First-principles data

crystal; symmetry; theory; result
CrSiTe4; C2/m; r2SCAN+rVV10; N(E_F) 0.28 per eV per atom
NdOs2Si2; I4/mmm, no. 139; r²SCAN; "reflection dip wavelength λ_dip 390 nm; R at the reflectance dip 32 %"
In3Sn2GeTe6; C2/m; r2SCAN+rVV10; formation energy from the elements -0.27 eV per atom
Sr2Pd2Bi; C2/c, no. 15; r2SCAN+rVV10; avg. Im ε_inter for λ from 800 to 2500 nm 22
YMgGe; I4/mmm, no. 139; r²SCAN; "main component V_zz of the EFG tensor at Ge 4.02 ×10²¹ V/m²; electric field gradient asymmetry η at the germanium nucleus 0.00; magnitude of e²qQ/h at the Ge site 19.1 MHz; highest ν_NQR(Ge) 3.18 MHz"
La2RuAuIn; P2_1/m, no. 11; r²SCAN; "R(450 nm) 54 %; R(550 nm) 55 %; R(633 nm) 56 %; R(650 nm) 57 %"
potassium hexafluoroniobate; P4_2/mcm, no. 132; r²SCAN; "elastic stiffness constant C11 31.2 GPa; elastic stiffness constant C12 21.2 GPa; elastic stiffness constant C13 16.3 GPa; elastic stiffness constant C33 29.2 GPa; elastic stiffness constant C44 1.2 GPa; elastic stiffness constant C66 9.9 GPa"
EuMgGe; Pnma, no. 62; r²SCAN; "europium 5d occupation number per atom 1.7; band center ε_5d − E_F of occupied Eu states -2.71 eV; europium 4f occupation number per atom 6.9; band center ε_4f − E_F of occupied Eu states -0.30 eV; germanium 4s occupation number per atom 1.4; band center ε_4s − E_F of occupied Ge states -8.33 eV"
NiVO4; Imma, no. 74; r2SCAN+U; "electron m* (∥ b) 1.0 m_0; electron mass parallel to the a-axis 9.5 m_0; effective electron mass in the c direction 29 m_0"
Sc6Si2AsSe3; C2/m, no. 12; r²SCAN; elastic stiffness constant C46 -8.2 GPa
CaSnTeO6; P-31c, no. 163; HSE06; "theoretical min. direct gap 4.75 eV; theoretical band gap including spin-orbit coupling 4.62 eV; theoretical smallest direct gap including spin–orbit coupling (SOC) 4.75 eV"
La3CuAg2; P4/mmm, no. 123; r²SCAN; "avg. Bader charge (La) 1.28 e; avg. Bader charge (Cu) -1.29 e; avg. Bader charge (Ag) -1.27 e"
Na2Ca3I8; C2/m, no. 12; r2SCAN+rVV10; "avg. Bader charge (Na) 0.87 e; avg. Bader charge (Ca) 1.52 e; avg. Bader charge (I) -0.79 e"
CuZnAl2; R-3m, no. 166; r²SCAN; atomic volume 14.3 Å³ per atom
TaCrGaC; P-3m1, no. 164; r²SCAN; "plasma frequency ω_p 2.92 eV; rms Fermi velocity ⟨v_F²⟩^(1/2) 3.64 ×10⁵ m/s; figure of merit ρ_0λ 23.7 ×10⁻¹⁶ Ω m²; minimum plasma energy ħω_p 1.04 eV; maximum plasma frequency 3.49 eV; resistivity–mean free path product along the best axis 16.7 ×10⁻¹⁶ Ω m²"
SrLaAgS3; Pnma, no. 62; r2SCAN shifted to the HSE06 gap; "theoretical optical absorption onset relative to E_g 0.22 eV; lowest photon energy with direct absorption coefficient α_dir ≥ 10 μm⁻¹ 3.44 eV; 589 nm absorption coefficient due to k-conserving transitions 0.00 per μm; photovoltaic efficiency limit of a 0.5 μm film from direct optical transitions 7.3 %"